DFT results

According to r2SCAN+rVV10, TiSnS2Se2 [P2/m] has a near-Fermi-level density of states (DOS, window half-width ≈ 0.2 eV) of 0.192 states/eV per atom.
At the SevenNet-l3i5 (machine-learned potential) level, the (110) facet of face-centered cubic titanium (thickness t = 4.3 Å) shows a surface energy of 1.3 J/m^2. When Ti (phase not stated) is measured, the mean surface energy is 1.69 J/m² (at the melting point).